DFT results

Formula & Case & Functional & Remark & Bader partial charge on the reacting W atom in the transition-state structure [e] & Bader partial charge on the reacting N atom in the transition-state structure [e] & Bader partial charge on the reacting Hf atom in the transition-state structure [e] & Bader partial charge on the reacting Cl atom in the transition-state structure [e] \\
\hline
bare W(110) & reaction [C6H6N]* + HfCpCl3 → Cl* + [C6H6N]Hf(C5H5)Cl2* (HfCpCl3 = trichloro(cyclopentadienyl)hafnium) at a full inhibitor layer of aniline (bound by aniline → C6H6N* + ½ H2; 2.7 per nm²), 1.48 nm² cell & r2SCAN+rVV10 & an unconfirmed saddle & 0.18 & -1.26 & 2.29 & -0.70 \\